{"formula": "rhombohedral CaSiGe(11-20) surface", "sg": "R3m, #160", "case": "11.7 Å film", "xc": "DFT (PBEsol)", "surface energy [J/m2]": 0.96}